Al substituting for Co at the Σ9 (221)[1-10] symmetric tilt grain boundary in fluorite CoSi2, one solute atom per 1.27 nm² by DFT-PBEsol (remark: not checked against measurements; the fracture surfaces are metastable) -> change in Griffith work of interfacial separation per solute atom (Rice-Wang, negative if embrittling), solute at the energetically preferred site on either fracture surface -1.05 eV
C impurity in the Σ5 (001) twist GB of bcc Mo, one impurity atom per 0.99 nm² by RPBE (remark: only its sign in r2SCAN was checked against measurements) -> change in Griffith work of interfacial separation per solute atom (Rice-Wang, negative if embrittling), solute at the energetically preferred site on either fracture surface 0.06 eV
substitutional Co on the Al sublattice at the Σ5 (310)/[001] STGB in θ-CuAl₂, one impurity atom per 0.91 nm² by RPBE (remark: not checked against measurements; a lower, rearranged form isn't counted) -> change in Griffith work of interfacial separation per solute atom (Rice-Wang, negative if embrittling), solute at the energetically preferred site on either fracture surface 0.66 eV
Ti at the coincidence interface of Ru(0001) with Ti-terminated TiN(111), one impurity atom per 1.01 nm², near-coincidence match of 16:13 surface cells, in-plane rotation 13.9°, misfit accommodated by straining TiN 0.3% and 0.3% by DFT-PBEsol (remark: the same calculation in r2SCAN missed its lab check; an idealized interface, with no sites tried inside the TiN; the conductor would break within itself first) -> ΔW_sep per solute atom (Rice-Wang), solute on the Ru fracture surface, negative for embrittlement -0.33 eV
Ru solute at the Σ3 (112)[1-10] STGB in fcc Rh, one impurity atom per 0.71 nm² by DFT (r2SCAN) (remark: only its sign was checked against measurements) -> change in Griffith work of interfacial separation per solute atom (Rice-Wang, negative if embrittling), solute at the energetically preferred site on either fracture surface -0.03 eV, ΔW_sep (solute at its lowest-energy fracture-surface site) -0.01 J m-2
S substituting for Si at the coincidence interface of Pnma NiSi(010) with Ta-terminated WC-type TaN(0001), one impurity atom per 1.42 nm², near-coincidence match of 5:19 surface cells, in-plane rotation 7.4°, misfit accommodated by straining TaN 3.5% and -3% by RPBE (remark: the same calculation in r2SCAN missed its lab check; an idealized interface, with no sites tried inside the TaN; the fracture surfaces are metastable; the conductor would break within itself first) -> effect of solute on work of separation, per solute atom, Rice-Wang (positive = cohesion-enhancing, negative = embrittling), NiSi-side fracture surface carrying the solute -1.83 eV
Ag at the Σ7 (21-30)[0001] symmetric tilt grain boundary in hcp Ru, one solute atom per 0.61 nm² by DFT-PBEsol (remark: only its sign in r2SCAN was checked against measurements; the host has moments that may be an artifact) -> change in Griffith work of interfacial separation per solute atom (Rice-Wang, negative if embrittling), solute at the energetically preferred site on either fracture surface -1.09 eV
Mn at the Σ13 (510) symmetric tilt grain boundary about [001] in fcc Cu, one impurity atom per 0.98 nm² by DFT (r2SCAN) (remark: only its sign was checked against measurements) -> ΔW_sep per solute atom (Rice-Wang), as-cleaved solute site, negative for embrittlement 0.42 eV, change in the Griffith work of interfacial separation due to the solute (solute left at the site where cleavage finds it) 0.07 J m-2
Mo substituting for Al at the Σ3 (112)[1-10] symmetric tilt grain boundary in CsCl-type NiAl, one solute atom per 0.80 nm² by DFT (r2SCAN) (remark: not checked against measurements) -> change in Griffith work of interfacial separation per solute atom (Rice-Wang, negative if embrittling), solute at the energetically preferred site on either fracture surface -0.28 eV, ΔW_sep (solute at its lowest-energy fracture-surface site) -0.06 J m-2, E(solute at its most stable site on either fracture surface) − E(solute substituted in bulk NiAl) -0.55 eV
S on the Al site at the coincidence interface between Al₃Sc(111) and Ti-terminated TiN(111), one impurity atom per 0.87 nm², near-coincidence match of 1:4 surface cells, in-plane rotation 0°, misfit accommodated by straining TiN -3.4% and -3.4% by DFT (r2SCAN) (remark: this method missed its lab check; an idealized interface, with no sites tried inside the TiN; the conductor would break within itself first) -> effect of solute on work of separation, per solute atom, Rice-Wang (positive = cohesion-enhancing, negative = embrittling), Al₃Sc-side fracture surface carrying the solute -1.08 eV, solute-induced change in the work of separation per unit area, with the solute left on the Al₃Sc fracture surface -0.20 J m-2
As substituting for Si at the coincidence interface of B20 CoSi(001) with Ti-terminated TiN(111), one solute atom per 1.15 nm², matched at 6:15 surface cells, rotated by 0°, TiN strained by 1.5% and -2.4% by RPBE (remark: the same calculation in r2SCAN missed its lab check; an idealized interface, with no sites tried inside the TiN; the interface was relaxed in a higher electronic state; the conductor would break within itself first) -> effect of solute on work of separation, per solute atom, Rice-Wang (positive = cohesion-enhancing, negative = embrittling), CoSi-side fracture surface carrying the solute -0.76 eV
Cl atom occupying one Sc site at a Σ11 (113)/[1-10] symmetric tilt grain boundary in Cu3Au-type Al₃Sc, one impurity atom per 1.11 nm² by RPBE (remark: not checked against measurements; a lower, rearranged form isn't counted) -> change in Griffith work of interfacial separation per solute atom (Rice-Wang, negative if embrittling), solute at the energetically preferred site on either fracture surface -2.53 eV
C segregated to the coincidence interface between Ru(0001) and Si-terminated 3C-SiC(111), one impurity atom per 0.76 nm², near-coincidence match of 4:3 surface cells, in-plane rotation 30°, misfit accommodated by straining SiC 1.4% and 1.4% by DFT (r2SCAN) (remark: this method missed its lab check; an idealized interface, with no sites tried inside the SiC) -> ΔW_sep per solute atom (Rice-Wang), solute on the Ru fracture surface, negative for embrittlement -1.08 eV, work of separation with solute minus that without, per area (solute on the Ru side of the fracture) -0.23 J m-2
Ag at the coincidence interface of Cu(111) with two sheets of graphene, one solute atom per 0.66 nm², matched at 12:13 surface cells, rotated by 16.1°, graphene strained by -1.5% and -1.5% by RPBE+D4 (remark: the same calculation in r2SCAN missed its lab check; an idealized interface, with no sites tried inside the graphene) -> ΔW_sep per solute atom (Rice-Wang), solute on the Cu fracture surface, negative for embrittlement 0.03 eV
interstitial C at the coincidence interface of tetragonal MoSi2(110) with TiN(001), one impurity atom per 1.06 nm², near-coincidence match of 6:12 surface cells, in-plane rotation 1.7°, misfit accommodated by straining TiN 2.7% and -3.8% by RPBE (remark: the same calculation in r2SCAN missed its lab check; an idealized interface, with no sites tried inside the TiN) -> effect of solute on work of separation, per solute atom, Rice-Wang (positive = cohesion-enhancing, negative = embrittling), TiN-side fracture surface carrying the solute 1.35 eV
rhenium at the coincidence-lattice interface of copper (111) with the (0001) face of β-phase Si₃N₄, one impurity atom per 0.50 nm², near-coincidence match of 9:1 surface cells, in-plane rotation 0°, misfit accommodated by straining Si₃N₄ -0.3% and -0.3% by DFT (r2SCAN) (remark: this method missed its lab check; an idealized interface, with no sites tried inside the Si3N4; the conductor would break within itself first; the fracture surfaces are metastable; includes a transfer of charge that parted faces wouldn't have) -> effect of solute on work of separation, per solute atom, Rice-Wang (positive = cohesion-enhancing, negative = embrittling), Si₃N₄-side fracture surface carrying the solute 0.55 eV, solute-induced change in the work of separation per unit area, with the solute left on the Si₃N₄ fracture surface 0.18 J m-2
P-doped Σ3 (111)[1-10] symmetric tilt grain boundary in bcc W, one impurity atom per 0.70 nm² by RPBE (remark: only its sign in r2SCAN was checked against measurements) -> change in Griffith work of interfacial separation per solute atom (Rice-Wang, negative if embrittling), solute at the energetically preferred site on either fracture surface -0.90 eV
interstitial H segregated to the (114)[1-10] STGB of C11b-structured MoSi₂, one impurity atom per 0.81 nm² by RPBE (remark: not checked against measurements; the fracture surfaces are metastable) -> change in Griffith work of interfacial separation per solute atom (Rice-Wang, negative if embrittling), solute at the energetically preferred site on either fracture surface -0.67 eV
Sn atom at the Cu/Ta₂N coincidence interface with Cu(111) parallel to Ta-terminated trigonal Ta₂N(0001), one impurity atom per 0.72 nm², near-coincidence match of 13:9 surface cells, in-plane rotation 13.9°, misfit accommodated by straining Ta₂N -1.2% and -1.2% by DFT-PBEsol (remark: the same calculation in r2SCAN missed its lab check; an idealized interface, with no sites tried inside the Ta2N; the conductor would break within itself first) -> effect of solute on work of separation, per solute atom, Rice-Wang (positive = cohesion-enhancing, negative = embrittling), Ta₂N-side fracture surface carrying the solute -1.24 eV
Co at the Cu(111)/TaN(0001) coincidence interface with N-terminated WC-type TaN, one impurity atom per 0.66 nm², near-coincidence match of 4:3 surface cells, in-plane rotation 30°, misfit accommodated by straining TaN -0.6% and -0.6% by RPBE (remark: the same calculation in r2SCAN missed its lab check; an idealized interface, with no sites tried inside the TaN; the fracture surfaces are metastable) -> ΔW_sep per solute atom (Rice-Wang), solute on the Cu fracture surface, negative for embrittlement 0.46 eV
W at the coincidence interface of Ru(0001) with Al-terminated α-Al2O3(0001), one impurity atom per 0.76 nm², near-coincidence match of 3:1 surface cells, in-plane rotation 30°, misfit accommodated by straining Al₂O₃ -1.6% and -1.6% by DFT-PBEsol (remark: the same calculation in r2SCAN missed its lab check; an idealized interface, with no sites tried inside the Al2O3; the cell's two interfaces act on each other across the thin layer) -> ΔW_sep per solute atom (Rice-Wang), solute on the Ru fracture surface, negative for embrittlement 0.04 eV
Al on the Si site at the (131) twin boundary in C54 TiSi₂, one solute per 0.73 nm² of boundary, lattice parameters ordered a < b < c by RPBE (remark: not checked against measurements) -> change in Griffith work of interfacial separation per solute atom (Rice-Wang, negative if embrittling), solute at the energetically preferred site on either fracture surface -0.15 eV
Sb-for-Si substitution at the CoSi₂(111)/3C-SiC(111) coincidence-lattice interface with Si/Si terminations, one impurity atom per 1.10 nm², near-coincidence match of 9:13 surface cells, in-plane rotation 13.9°, misfit accommodated by straining SiC 1.5% and 1.5% by DFT (r2SCAN) (remark: this method missed its lab check; an idealized interface, with no sites tried inside the SiC) -> effect of solute on work of separation, per solute atom, Rice-Wang (positive = cohesion-enhancing, negative = embrittling), CoSi₂-side fracture surface carrying the solute -2.00 eV, solute-induced change in the work of separation per unit area, with the solute left on the CoSi₂ fracture surface -0.29 J m-2
F at the coincidence interface of Rh(111) with TiN(001), one solute atom per 1.00 nm², matched at 16:11 surface cells, rotated by 4.3°, TiN strained by 2.4% and -0.8% by DFT (r2SCAN) (remark: this method missed its lab check; an idealized interface, with no sites tried inside the TiN; the host has moments that may be an artifact) -> ΔW_sep per solute atom (Rice-Wang), solute on the Rh fracture surface, negative for embrittlement -1.18 eV, work of separation with solute minus that without, per area (solute on the Rh side of the fracture) -0.19 J m-2
interstitial O at the coincidence interface of Si-terminated NiSi2(111) with Si-terminated 3C-SiC(111), one solute atom per 1.13 nm², matched at 9:13 surface cells, rotated by 13.9°, SiC strained by 2.9% and 2.9% by DFT-PBEsol (remark: the same calculation in r2SCAN missed its lab check; an idealized interface, with no sites tried inside the SiC; the conductor would break within itself first; includes a transfer of charge that parted faces wouldn't have) -> effect of solute on work of separation, per solute atom, Rice-Wang (positive = cohesion-enhancing, negative = embrittling), SiC-side fracture surface carrying the solute -0.88 eV
N-doped Ru(0001)/bilayer graphene coincidence interface, one solute atom per 0.82 nm², matched at 13:16 surface cells, rotated by 13.9°, graphene strained by -1% and -1% by rev-vdW-DF2 (remark: the same calculation in r2SCAN missed its lab check; an idealized interface, with no sites tried inside the graphene) -> ΔW_sep per solute atom (Rice-Wang), solute on the Ru fracture surface, negative for embrittlement -1.18 eV
Cl substituting for Al at the metastable form of the coincidence interface of Al-terminated θ-CuAl2(001) with Ta-terminated WC-type TaN(0001), one impurity atom per 1.08 nm², near-coincidence match of 3:15 surface cells, in-plane rotation 15°, misfit accommodated by straining TaN 0.1% and -3.7% by DFT-PBEsol (remark: the same calculation in r2SCAN missed its lab check; an idealized interface, with no sites tried inside the TaN; the clean interface may be only metastable; the fracture surfaces are metastable; the conductor would break within itself first) -> effect of solute on work of separation, per solute atom, Rice-Wang (positive = cohesion-enhancing, negative = embrittling), CuAl₂-side fracture surface carrying the solute -2.86 eV
As substituting for Si at the coincidence interface of C54 TiSi2(001) with Ru(0001), interface of 1:3 surface cells with one solute atom in each 0.79 nm², lattices rotated 29.9° relative to each other, Ru strain components 2% and 1.4%, shortest cell edge a and longest c by DFT-PBEsol (remark: the same calculation in r2SCAN missed its lab check; an idealized interface, with no sites tried inside the Ru; the conductor would break within itself first) -> effect of solute on work of separation, per solute atom, Rice-Wang (positive = cohesion-enhancing, negative = embrittling), TiSi₂-side fracture surface carrying the solute -0.37 eV
Bi at the fcc Au Σ7 (321)[-111] symmetric tilt GB, one impurity atom per 0.95 nm² by DFT-PBEsol (remark: only its sign in r2SCAN was checked against measurements; the fracture surfaces are metastable) -> change in Griffith work of interfacial separation per solute atom (Rice-Wang, negative if embrittling), solute at the energetically preferred site on either fracture surface -1.06 eV
RuAl (CsCl prototype), Σ3 (112)[1-10] symmetric tilt grain boundary, Ti on Al site, one impurity atom per 0.87 nm² by DFT (r2SCAN) (remark: not checked against measurements; the host has moments that may be an artifact) -> change in Griffith work of interfacial separation per solute atom (Rice-Wang, negative if embrittling), solute at the energetically preferred site on either fracture surface 0.05 eV, ΔW_sep (solute at its lowest-energy fracture-surface site) 0.01 J m-2, E(solute at its most stable site on either fracture surface) − E(solute substituted in bulk RuAl) -0.04 eV
hydrogen at the coincidence interface joining Ru(0001) to bcc Ta(110), solute coverage 1 atom per 0.76 nm², 6:5 coincidence cell, 19.5° rotation, Ta strained 0.2% and -1.8% by DFT-PBEsol (remark: the same calculation in r2SCAN missed its lab check; an idealized interface, with no sites tried inside the Ta; the conductor would break within itself first) -> ΔW_sep per solute atom (Rice-Wang), solute on the Ru fracture surface, negative for embrittlement -0.39 eV
P at the fcc Ir Σ7 (321)[-111] symmetric tilt GB, one impurity atom per 0.83 nm² by DFT (r2SCAN) (remark: only its sign was checked against measurements) -> change in Griffith work of interfacial separation per solute atom (Rice-Wang, negative if embrittling), solute at the energetically preferred site on either fracture surface -1.84 eV, ΔW_sep (solute at its lowest-energy fracture-surface site) -0.36 J m-2